Calculated properties

Crystal & Theory & Remark & Result \\
\hline
reaction RuO(Cp)* → Ru(Cp)* + O* on Ru(10-11) & r2SCAN+rVV10//rev-vdW-DF2 & the same calculation in rev-vdW-DF2 missed its lab check & E$_{TS}$ − E$_{IS}$, with the adsorbed reactant as initial state 0.20 eV \\
decomposition of surface-bound C$_2$H$_2$ to 2 surface-bound CH fragments on aluminum/scandium-terminated Al$_3$Sc(111) & RPBE//rev-vdW-DF2 & - & E$_{TS}$ − E$_{IS}$, with the adsorbed reactant as initial state 1.18 eV; transition-state level on the energy profile, with the gas-phase reactant as zero -0.53 eV \\
HCHO* → CH$_2$* + O* on N/Ti-terminated TiN(100) & RPBE//rev-vdW-DF2 & the barrier may be too low, as DFT didn't follow the whole path & E$_{TS}$ − E$_{IS}$, with the adsorbed reactant as initial state 0.89 eV; transition-state level on the energy profile, with the gas-phase reactant as zero 0.20 eV \\
the reaction SiHF2* → SiHF* + F* on Si-terminated C49-TiSi2(021) (axes a < c < b) & optB88-vdW//rev-vdW-DF2 & the same calculation in rev-vdW-DF2 missed its lab check & E$_{TS}$ − E$_{IS}$, with the adsorbed reactant as initial state 0.76 eV \\